Computed values

* isolated Al adatom at the A step of stepped Mg(0001) (square microfacet): r2SCAN+rVV10 (remark: this method missed its lab check on metal adatoms; one such structure, met by chance) adsorption energy from the free atom, once it has entered or rearranged the surface -3.449 eV
* a single O adatom on Al(100): r2SCAN+rVV10 (remark: not checked against measurements; one such structure, met by chance) adsorption energy from the free atom, once it has entered or rearranged the surface -6.913 eV